Simulation summary

DFT-r2SCAN run on Mg at an W site in a-W₃₉Si₂₃N₃₈, site-averaged (remark: not checked against measurements; a learned potential made the glass; some hops don't start from their lowest state; some hops end in hardly any well; sites were chosen for an easy hop of the host's atom) finished: barrier to jump into a neighbouring W vacancy = 0.51 eV